First-principles data

With WC, we obtain for SnHf2Ca3N6 in C2/m (remark: doubtful: it includes the strain energy of another functional's geometry) a mixing enthalpy with respect to R-3m CaHfN2 and R-3m CaSnN2 of 47.13 meV/atom.